Computed values

## Bi2SiN2O2 (space group P-3m1)
vdW-DF-C09 results
formation energy: -0.5 eV per atom